* the aqueous cleavage of the Si-O bond of Si-OH at a bridgehead of the cage Si(OSiH2O)3SiH (a cluster model of SiO2) by OH⁻, 3 further explicit waters, etchant at 1 mol/L, associative path: PBE0-D3(BJ)/SMD//B3LYP-D4 (remark: this method missed its lab check; the change with temperature is unreliable) log10 of the Eyring rate per bond in s⁻¹ (80 °C, 1 mol/L of etchant) 2.1
* Ge-Ge bond of the germanium cluster model GeH(GeH3)(OH)-GeH3 undergoing oxidation by H2O2 plus HF in aqueous solution, nonconcerted oxidation, 3 additional explicit H₂O, 1 M preformed etchant complex: LC-ωPBE-D3(BJ)/SMD//B3LYP-D4 (remark: this method missed its lab check; the change with temperature is unreliable; ωB97M-V's barriers for Ge and SiGe are far above those from measured etch rates) log10 of the Eyring rate per bond in s⁻¹ (80 °C, 1 mol/L of preassociated etchant) -11.3
* the aqueous cleavage of the Si-O bond of Si(OH)F2-OSi(OH)3 (a cluster model of SiO2) by H2F3⁻, 3 further explicit waters, etchant at 1 mol/L, associative path: LC-ωPBE-D3(BJ)/SMD//B3LYP-D4 (remark: this method missed its lab check; the change with temperature is unreliable) log10 of the Eyring rate per bond in s⁻¹ (80 °C, 1 mol/L of etchant) 7.6
* aqueous cleavage of the Ti-N bond of Ti(OOH)(OH)2-NHTi(OH)3 (a cluster model of titanium nitride in peroxide) by HCl, 3 more waters included explicitly, 1 mol dm⁻³ etchant with its components already associated, metal first takes up the new ligand: LC-ωPBE-D3(BJ)/SMD//B3LYP-D4 (remark: this method missed its lab check; the change with temperature is unreliable; rough, as its top isn't a saddle; the metal has fewer neighbors than in many solids, so may react far more easily than its film; the metal may hold too few waters; ωB97M-V's barriers on metals are below measured ones; forms with a further bridge, which can be much lower, were left out) log10 of the Eyring rate per bond in s⁻¹ (80 °C, 1 mol/L of preassociated etchant) 3.9